DFT results

Calculations on CH3CH2O adsorbed on W(110) with r2SCAN+rVV10//rev-vdW-DF2 (remark: the same calculation in rev-vdW-DF2 missed its lab check) yield a formation energy (against CH4(g), H2O(g) and H2(g)) of -0.12 eV.
With HSE06 on r2SCAN geometries, we obtain for a Ga atom (bonded to 4 O; 3.60 Å from the defect) at interstitial H (charge +1; as a hydroxyl; nearest metals Ga at 2.4 Å, Zn at 2.7 Å, Zn at 2.9 Å, Zn at 2.9 Å and Ga at 3.1 Å) in amorphous InGaZnO4 of low density (5.24 g/cm³) (remark: such values missed their lab check; a learned potential made the glass; the sign means little, as η is near 1) a quadrupole coupling C_Q of ⁷¹Ga of -10.6 MHz.
With r2SCAN+rVV10, we obtain for the reaction H2O(g) → OH* + H* (dissociative adsorption) at the two atoms of one dimer (bare Si and bare Si) on otherwise hydrogen-terminated Si(001) 2x1 surface (2.36 nm² slab cell) (remark: this method missed its lab check on barriers) an activation barrier (from the adsorbed state) of 0.21 eV, a transition-state energy (relative to the separated reactants) of -0.57 eV and a reverse barrier of 2.24 eV.
Calculations on Ag_2/NH-TiN(111) (full NH layer on the next N sites) (unreacted with the surface) with r2SCAN+rVV10 (remark: this method missed its lab check; the flat form may be barely stable, or a saddle; an idealized termination) yield an energy of the heaped or upright form less the flat-lying form of -0.30 eV.